{"formula": "one In atom on free-standing monolayer 1H-TaS2 with O in place of one S of the upper face", "case": "at the transition state for passing through", "xc": "rev-vdW-DF2", "E_def of the sheet [eV]": 5.93}
{"formula": "isolated Ta atom on substrate-free 1H-WS2 single layer with a through-thickness S divacancy, one S atom missing from each face at the same lateral site", "case": "at the transition state for passing through", "xc": "r2SCAN+rVV10", "E_def of the sheet [eV]": 6.08}
{"formula": "Co on free-standing pristine 1L 1H-WSe2 under +6% biaxial strain (tensile)", "case": "at the transition state for passing through", "xc": "r2SCAN+rVV10", "E_def of the sheet [eV]": 2.03}
{"formula": "one Co atom on a free-standing trigonal-prismatic (1H) WS2 monolayer missing one S atom from its upper face", "case": "at the transition state for passing through", "xc": "r2SCAN+rVV10", "E_def of the sheet [eV]": 3.63}
{"formula": "one Ne atom on free-standing pristine monolayer 1T-HfS2", "case": "at the transition state for passing through", "xc": "r2SCAN+rVV10", "remark": "bonds of the sheet break open; may not be converged", "distortion energy of the sheet [eV]": 2.55}
{"formula": "Rh on free-standing pristine 1L 1H-MoS2 under +2% biaxial strain (tensile)", "case": "at the transition state for passing through", "xc": "r2SCAN+rVV10", "E_def of the sheet [eV]": 6.20}
{"formula": "Li single atom on defective free-standing 1H-WS2 monolayer with a four-atom vacancy (1 W + 3 neighbouring S) cut from the upper side", "case": "at the transition state for passing through", "xc": "r2SCAN+rVV10", "E_def of the sheet [eV]": 0.69}
{"formula": "single Ru atom on suspended pristine single-layer h-BN, 6% biaxial tension applied", "case": "at the transition state for passing through", "xc": "r2SCAN+rVV10", "E_def of the sheet [eV]": 8.12}
{"formula": "one Pd atom on free-standing pristine monolayer 1H-MoS2, at 4% biaxial tension", "case": "at the transition state for passing through", "xc": "r2SCAN+rVV10", "E_def of the sheet [eV]": 5.29}
{"formula": "one Mg atom on a free-standing trigonal-prismatic (1H) WSe2 monolayer missing one Se atom from its upper face", "case": "at the transition state for passing through", "xc": "r2SCAN+rVV10", "remark": "the top is a crossing of two electronic states", "E_def of the sheet [eV]": 5.62}
{"formula": "lone palladium atom on a free-standing one-layer 1T-PtSe2 membrane with one missing Se atom in the top face", "case": "at the transition state for passing through", "xc": "r2SCAN+rVV10", "E_def of the sheet [eV]": 2.35}
{"formula": "one Ga atom on a free-standing trigonal-prismatic (1H) MoSe2 monolayer missing one Se atom from its upper face", "case": "at the transition state for passing through", "xc": "r2SCAN+rVV10", "E_def of the sheet [eV]": 5.14}